Q: What does r2SCAN give for Sc-for-Ni substitution at the NiSi/Si interface, NiSi(100) ∥ Si(111) (1.3×10¹⁴ per cm²) (remark: another sort of site lies lower; an idealized interface; this method failed its lab check)?
A: The shift of the electron barrier (doped less clean) is 0.08 eV.

Q: What does r2SCAN+rVV10 with HSE06 band edges give for Sb(0001)/Ga₂O₃(100) (β-gallia structure)?
A: The electron barrier is 0.71 eV.

Q: What does r2SCAN+rVV10 give for the Zr₅Te₄(100) (I4/m)/FeSi(110) (P2₁3) interface (remark: this method failed a lab check: work of separation)?
A: The work of separation is 1.98 J/m².

Task: estimate the r2SCAN+rVV10 result for the FePd(001) (P4/mmm)/TlCl(100) (Pm3̄m) interface.
Answer: shortest distance across 2.93 Å and interface dipole 0.90 eV

Q: What does r2SCAN give for the SiGe(110)/ScPd interface?
A: The interface energy is 0.24 J/m².

Task: estimate the r2SCAN+rVV10 with HSE06 band edges result for the Tl(101̄1) (P6₃/mmc)/LaVO₄(010) (P2₁/c) interface (remark: this method failed a lab check: a barrier's change between two metals on one substrate).
Answer: electron barrier 0.60 eV and hole barrier 4.52 eV

Q: What does r2SCAN give for the H-terminated diamond(001)/Hf₂Ga₃ interface?
A: The interface energy is 1.78 J/m².

Task: estimate the r2SCAN+rVV10 result for P63/mmc MoSe2(0001) on Cm ScAl3N4(010) [wurtzite (11-20)].
Answer: work of separation 0.43 J/m², shortest distance across 3.01 Å and interface dipole 0.16 eV